DFT results

| Compound | Symmetry | System | Theory | Result |
|---|---|---|---|---|
| Mg$_{2}$RuGa$_{3}$ | R-3m | neutral magnesium vacancy, periodic cell with 24 atoms | DFT-PBEsol | mean density of states in a window of roughly ±0.4 eV centred on E$_{F}$ 0.416 states/eV per atom |
| Sc$_{3}$Ga | Pm-3m | - | GAM | mean density of states in a window of roughly ±0.4 eV centred on E$_{F}$ 1.344 states/eV per atom |
| Ru3Co2NiCu2 | C222 | Pt substituting for Co (site 2 of 2), 1 in 8 | DFT (r2SCAN) | mean density of states in a window of roughly ±0.4 eV centred on E$_{F}$ 1.004 states/eV per atom; spin polarization near the Fermi level -17.34 %; net spin magnetic moment per cell 22.95 μ_B; highest spin magnetic moment among all atomic sites 1.959 μ_B |
| Nb$_{3}$SiC | Cmcm | nitrogen at the carbon position, site fraction 1/6 | MS2 | mean density of states in a window of roughly ±0.4 eV centred on E$_{F}$ 0.436 states/eV per atom |
| Au$_{2}$Ag$_{4}$InSn$_{3}$ | Amm2 | - | vdW-DF3-opt2 | mean density of states in a window of roughly ±0.4 eV centred on E$_{F}$ 0.364 states/eV per atom |
| CaScSe$_{2}$ | P4/mmm | hafnium at the calcium position, site fraction 1/8 | DFT-PBEsol | mean density of states in a window of roughly ±0.4 eV centred on E$_{F}$ 0.413 states/eV per atom |
| Hf2Zr2C3 | P-1 | O substituting for C (next to 3 Hf and 3 Zr), 1 in 12 | hybrid DFT (HSE06) | mean density of states in a window of roughly ±0.4 eV centred on E$_{F}$ 0.282 states/eV per atom |
| ordered PdSe$_{0.5}$S$_{1.5}$ | P2$_{1}$ | bismuth at the selenium position, site fraction 1/4 | DFT (LDA) | mean density of states in a window of roughly ±0.4 eV centred on E$_{F}$ 0.272 states/eV per atom |
| Pd3PtIn4 | Im-3m | - | DFT (r2SCAN) | mean density of states in a window of roughly ±0.4 eV centred on E$_{F}$ 0.311 states/eV per atom; ΔE$_{mix}$ vs. Pm-3m PdIn and Pm-3m PtIn -5.534 meV per atom |
| FeNi$_{2}$S$_{4}$ | I4$_{1}$/amd | germanium at the nickel position, site fraction 1/8 | DFT-PBEsol | mean density of states in a window of roughly ±0.4 eV centred on E$_{F}$ 0.564 states/eV per atom |
| MgNi$_{4}$Ga$_{3}$ | R-3m | indium at the gallium position (8-fold site), site fraction 1/12 | r2SCAN+SOC | mean density of states in a window of roughly ±0.4 eV centred on E$_{F}$ 0.474 states/eV per atom |
| HfWSi | Pnma | - | v2-sregTM | mean density of states in a window of roughly ±0.4 eV centred on E$_{F}$ 0.391 states/eV per atom |
| TiAg$_{2}$Al$_{9}$ | P4/mmm | magnesium at the silver position, site fraction 1/8 | DFT (r2SCAN) | mean density of states in a window of roughly ±0.4 eV centred on E$_{F}$ 0.387 states/eV per atom |
| ScHf$_{2}$ZrN$_{4}$ | P2/m | neutral zirconium vacancy, periodic cell with 32 atoms | hybrid DFT (HSE06) | mean density of states in a window of roughly ±0.4 eV centred on E$_{F}$ 0.194 states/eV per atom |
| Ba$_{3}$Pt$_{7}$Sn$_{2}$ | C2/m | neutral platinum vacancy (6-fold site), periodic cell with 36 atoms | DFT-PBEsol | mean density of states in a window of roughly ±0.4 eV centred on E$_{F}$ 0.426 states/eV per atom |
| Nb$_{4}$AgSnC$_{2}$ | P-6m2 | - | DFT (r2SCAN) | mean density of states in a window of roughly ±0.4 eV centred on E$_{F}$ 0.517 states/eV per atom |